| crystal | symmetry | system | method | remark | result |
|---|---|---|---|---|---|
| 6-atom platinum nucleus on the graphene surface | - | lowest-energy structure found, unreacted with the surface | GGA-PBEsol | the same calculation in r2SCAN+rVV10 missed its lab check; the program warned about an electronic state; a cluster changed between flat and heaped in this method; the flat form isn't level | binding energy per atom relative to free atoms (positive = bound) 4.06 eV |
| Cu⁺ + Br + 2e⁻ channel of gas-phase CuBr electron ionization | - | - | PBE0-D3(BJ)//ωB97X-D3(BJ) | not checked against measurements; includes a large, rough spin-orbit shift | reaction threshold energy from thermochemistry at 0 K 11.19 eV |
| α-Al2O3(0001) (hydroxylated, bridging OH: 15.3 nm⁻²) | - | band of the antisymmetric Si-Cl stretch of Cl bonded to Si (mixed with the skeletal bend at Si bonded to three Cl and O; 2 modes per cell) at the reacting site after the step O-H* + SiCl4 → O-SiCl3* + HCl, 1.4 nm² surface cell | rev-vdW-DF2 | the product may have lower forms | mean length of the bonds involved in the stretch 2.079 Å |
| gaseous [Nb(OEt)5]2 | - | - | PBE0-D3(BJ) | - | magnitude of the dipole moment 0.72 D; energy of the highest occupied molecular orbital -7.14 eV; computed E_gap (HOMO-LUMO) 6.18 eV; ZPVE 1855.9 kJ mol⁻¹; S⦵(298 K) 1108 J/(mol K); harmonic wavenumber of the strongest infrared band 1169 cm^-1 |
| pristine iridium (111) substrate | - | F atom (bonded to C; one of 3 alike) of intact adsorbed CF3COOH, θ = 0.98 nm⁻² | PBEsol ΔSCF on r²SCAN+rVV10 geometries | its lab check passed, but had no case like this | binding energy Eb of the fluorine 1s level with respect to the Fermi energy after calibration to one experimental line 686.86 eV |
| gas-phase ion-pair formation e⁻ + EtCOMe → CH3CH2C(O)CH2⁺ (rearranged) + H⁻ + e⁻ | - | parent molecule: 2-butanone | CCSD(T)//ωB97X-D3(BJ) | not checked against measurements | reaction threshold energy from thermochemistry at 0 K 10.00 eV |
| TaC | Fm-3m | Ti dissolved, element-rich limits at μi = μi(pure element) or where a vacancy formation energy reaches zero, other compounds neglected | PBEsol on r²SCAN geometries | the same calculation in r2SCAN missed its lab check | Ta-rich equilibrium activation enthalpy of diffusion via V_Ta, with its most stable site as the zero of energy 8.96 eV; activation energy for Ta-vacancy-mediated diffusion at equilibrium under C-rich conditions, referenced to the most stable site 8.53 eV |
| ordered Ga0.125Al0.875N | Cm | Mo atom occupying a Ga lattice site (MoGa), ordered alloy, chemical potentials referenced to the elemental phases | r²SCAN with HSE06 band edges | not checked against measurements | E_form (EF at midgap) 2.58 eV; defect charge state q (EF at midgap) 1 e |
| the aqueous cleavage of the Ge-Si bond of GeH(GeH3)(SiH3)-SiH3 (a cluster model of SiGe) by OH⁻ | - | 3 further explicit waters, etchant at 1 mol/L, direct path with no adduct | ωB97M-V/SMD//B3LYP-D4 | this method missed its lab check; ωB97M-V's barriers for Ge and SiGe are far above those from measured etch rates | gas-phase electronic term ΔE‡_gas of the Gibbs energy of activation at 25 °C 11.8 kJ mol⁻¹; solvation contribution to the Gibbs free energy of activation (implicit solvent, 25 °C) 63.4 kJ mol⁻¹; ZPE correction to the activation free energy at 25 °C -3.3 kJ mol⁻¹; thermal correction to ΔH‡ at 25 °C (ZPE not included) -1.3 kJ mol⁻¹; −TΔS‡ at 25 °C 56.1 kJ mol⁻¹ |
| aqueous conversion of [Ti(C2O4)(OH)3(H2O)]⁻ (distorted octahedral, singlet, ligand bound by 2 carboxyl O) to [Ti(C2O4)(OH)3]⁻ (trigonal bipyramidal, singlet, ligand bound by 2 carboxyl O) | - | balanced by liquid water; ligand, in any protonation state: oxalate | PBE0-D3(BJ)/SMD//B3LYP-D4 with no outer waters | not checked against measurements | standard free energy change ΔG° at 25 °C -0.7 kJ mol⁻¹ |
| F-adsorbed NiAl(110) (θ = 26.0 F/nm², initially adsorbate-free surface) | - | reaction 1/2 F2(g) → F(surface), 0.92 nm² supercell | r²SCAN+rVV10 | this method missed its lab check; a rebuilt layer, which a real surface needn't reach | mean differential reaction energy over the range from zero to this coverage -4.50 eV; avg. reaction energy, initial coverage 17.3 nm⁻², final coverage as stated -4.57 eV |
| β-Ga2O3 | - | Mg atom occupying a Ga lattice site (MgGa), charge 0, spin 1/2, on the Ga site with 6 O at a mean 2.00 Å, about C1 symmetry, nucleus: Mg with 6 O at 1.98 to 2.15 Å, part of the defect, 2.15 Å from the atom with the most spin | PBEsol on HSE06 geometries | the isotropic part lacks core polarization | isotropic HFCC of magnesium-25 1.80 MHz; b(²⁵Mg) = (A∥ − a)/2 -0.13 MHz |
| reaction Ru(cymene)(chd)* → Ru(cyclo[C(CH(CH3)2)CHCHC(CH2)CHCH])(chd)* + H* on Ru(0001) precovered with 10.1 H per nm² | - | 1.59 nm² cell, chd: 1,3-cyclohexadiene, cymene: p-cymene | harmonic transition-state theory on r²SCAN+rVV10//rev-vdW-DF2 | the same calculation in rev-vdW-DF2 missed its lab check on clean surfaces' barriers; the search may have missed a lower arrangement of the layer; any barrier to entering the layer is left out; may be too fast, as any rise to the separated fragments isn't counted | log10 of the reactive sticking probability at 300 °C, assuming no blocking by the layer 0.0 |
| amorphous 5:1:6 indium-gallium-zinc oxide | - | Zn atom (bonded to 4 O at 1.90 to 2.06 Å) (the higher in coupling of 2 such), undefected host, quenched structure no. 2 | LAK on r²SCAN geometries | such values missed their lab check; a learned potential made the glass | C_Q(⁶⁷Zn) 21.8 MHz |
| TiN | Fm-3m | biaxial tension, εxx = εyy, σzz = 0, z ⊥ (110) | r²SCAN | run without spin, though a magnetic state lies lower at the highest stress | εzz at εxx = εyy = 0.8% -0.5 %; εzz at εxx = εyy = 2% -1.1 %; εzz at εxx = εyy = 4% -2.1 %; εzz at εxx = εyy = 6% -3.1 %; εzz at εxx = εyy = 8% -3.8 % |
| unimolecular decomposition of SiH3Cl(g) to SiH3(g) and Cl(g) | - | - | B2GP-PLYP-D3(BJ)//ωB97X-D3(BJ) | not checked against measurements | bond dissociation energy (BDE) at 0 K 4.58 eV |